Simulation summary

Within r2SCAN, a Zn atom (neighbours O at 1.94, 1.95, 2.03 and 2.09 Å; nearest metal Zn at 2.67 Å) in melt-quenched amorphous InGaZnO4 (quench rate 3 K/ps) (quenched, defect-free, sample ID 4) (remark: not checked against measurements; a learned potential made the glass) is found to have an initial-state Zn 1s core-level binding energy shift relative to the Zn average in the defect-free film of 0.31 eV.